Relaxed structures from a DFT study of a free-standing (110) film of 2 cation layers cut from α-PbO2-type (Pbcn) SnO2; indexed on a 4.7 × 5.7 × 5.2 Å cell, bare

They can include metastable forms, forms that only their symmetry keeps from distorting, and reference structures, such as a clean host or a free molecule. Many lattices were held, and may come from another functional. Learned potentials proposed many of the starting structures, and made any amorphous part.

A film (16 O and 8 Sn atoms), relaxed in r2SCAN+rVV10:
24
Lattice="5.2296 0 0 0 7.4267 0 0 0 20.1" pbc="T T F"
O 0.294 0.049 7.008
O 2.321 3.761 7.007
O 4.828 2.804 7.677
O 3.017 6.518 7.677
Sn 4.005 0.953 7.833
Sn 3.84 4.666 7.833
O 2.223 1.397 8.625
O 0.392 5.11 8.625
Sn 1.338 3.23 8.687
Sn 1.277 6.944 8.687
O 4.828 0.396 9.617
O 3.017 4.109 9.616
O 0.402 2.957 10.484
O 2.213 6.67 10.484
Sn 3.891 0.122 11.413
Sn 3.953 3.836 11.413
O 3.006 1.956 11.475
O 4.838 5.669 11.475
Sn 1.225 2.4 12.267
Sn 1.39 6.114 12.267
O 0.402 0.548 12.424
O 2.213 4.262 12.423
O 4.936 3.304 13.092
O 2.909 7.017 13.093
